DFT results

amorphous Al2O3 with a surface OH density of 7.2 nm⁻², O atom (bonded to C and Ti, and to Al of the surface) of intact adsorbed Ti(OMe)4, surface coverage 0.90 nm⁻² | r²SCAN on r²SCAN+rVV10 geometries (remark: one small patch, and a learned potential made the glass; the surface is metastable, as it has a lower form) | Bader atomic charge q(O) in the electronic ground state -1.29 e | O Bader charge (core-hole state, incl. hole charge) -0.77 e | ΔN_Bader of the adsorbate (core-hole state minus ground state, overestimates charge transfer) 0.13
α-cristobalite SiO2(101) with 4.9 single silanols per nm², surface O atom (bonded to Si, and to Mo of the adsorbate; 0.4 Å below the adsorbate-free surface's top heavy atom) beside the adsorbed product of the step O-MoCl4* + AlHMe2 → O-MoHCl3* + AlMe2Cl (earlier: MoCl5 binds at O-H and loses Cl as HCl), coverage 0.61 per nm² | r²SCAN on r²SCAN+rVV10 geometries (remark: the product may have lower forms) | Bader atomic charge q(O) in the electronic ground state -1.24 e | O Bader charge (core-hole state, incl. hole charge) -0.78 e